First-principles data

[r²SCAN] OsSbSe (space group P21/c, no. 14), 600 K: frequency below which heat is carried (50%) = 71 cm-1, frequency below which heat is carried (90%) = 137 cm-1